First-principles data

We ran r2SCAN on Pb2Ge5Se5Te2 [Imm2] and found that its calculated band gap is 0.40 eV.

When Ca$_{6}$Sn$_{2}$NF [Fm$\bar{3}$m, No. 225] is calculated with r2SCAN, the formation energy from the elements is -1.45 eV/atom.

When Li$_{\mathrm{Hf}}$ (13-fold site) in Hf$_{5}$Te$_{4}$ [I4/m, No. 87] (sublattice concentration 1/15) is calculated with HSE06, the electronic DOS in a window of about ±0.4 eV centered on the Fermi energy is 0.468 states/eV per atom.

We ran r2SCAN on TiBiSe$_{2}$ [P$\bar{6}$m2, No. 187] and found that its V/N is 24.6 Å3/atom.

When AgSbH$_{4}$F$_{2}$ [I4/mmm, No. 139] is calculated with SevenNet-0 (machine-learned potential) (remark: doubtful: the cell and its end members may not have kept one structure), the mixing energy relative to AgSbF$_{6}$ and AgSbH$_{6}$ in the Fm$\bar{3}$m structure is 20.81 meV/atom.

When Ge$_{\mathrm{Ga}}$ (site 2 of 7) in InGa$_{7}$As$_{8}$ [Pm, No. 6] (sublattice concentration 1/14) is calculated with r2SCAN, the cell length a is 7.041 Å, the lattice constant b is 4.065 Å, the c-axis lattice parameter is 13.45 Å, the mean dopant-site bond length (CN = 4) is 2.518 Å and the relative change in volume per atom is 1.166 %.

We ran r2SCAN on Re3Ru [Imm2] and found that its electronic DOS in a window of about ±0.2 eV centered on the Fermi energy is 0.673 states/eV per atom and its average v$_{F}$ is 5.158 10⁵ m/s.

When Ge$_{\mathrm{Sb}}$ in Au$_{7}$AgIn$_{2}$Sb$_{2}$ [C2/m, No. 12] (sublattice concentration 1/4) is calculated with r2SCAN, the cell length a is 5.627 Å, the lattice constant b is 5.626 Å, the c-axis lattice parameter is 17.01 Å, the mean dopant-site bond length (CN = 5) is 2.787 Å and the relative change in volume per atom is -0.671 %.

When delta′-NbN [P6$_{3}$/mmc, No. 194] is calculated with PBEsol, the electronic DOS in a window of about ±0.4 eV centered on the Fermi energy is 0.218 states/eV per atom.

When a sheet of Pd2Se3 is calculated with HSE06, the conduction band minimum below the vacuum level is 4.16 eV.

When Na2CdSiS4 [I-42m] is calculated with TASK, the directionally averaged hole effective mass (harmonic mean) is 1.349 m_e.

When Cr$_{\mathrm{Sn}}$ in Ta$_{3}$Sn [Pm$\bar{3}$n, No. 223] (sublattice concentration 1/8) is calculated with HSE06, the electronic DOS in a window of about ±0.4 eV centered on the Fermi energy is 0.731 states/eV per atom.